DFT results

We ran SCAN0 on As1 Ga7 In1 P7 (Pm) (long dopant–dopant distance) (remark: doubtful: it includes the strain energy of another functional's geometry) and found that its interaction energy of the pair (negative for attraction) is 0.105 eV.
We ran r²SCAN on a neutral Hf vacancy (next to 4 C and 2 N) in HfZrCN (P4mm) (48-atom cell, from the pure elements) and found that its formation energy is 5.79 eV.
We ran r2SCAN+D3(BJ)-ATM on the point defect As_Se (site 2 of 2) in a sheet of Mo2 S1 Se2 Te1 (site fraction 1/12) and found that its theoretical widest gap near the Fermi level is 1.374 eV and its theoretical gap between filled and empty levels is 0.000 eV.
We ran r2SCAN+D3(BJ) on the point defect V_O× (site 4 of 7) in H2 O13 Ti6 (C2/m) (42-site supercell) and found that its net spin moment of the cell is 2 μB and its largest spin moment on one atom is 0.520 μB.